DFT results

Crystal; Symmetry; Theory; Remark; Highest phonon wavenumber at q = 0 (without LO–TO splitting) [cm⁻¹]
In4Al3P4Sb3; R3m, no. 160; PET-OMAD-S (machine-learned potential); without LO-TO splitting; 426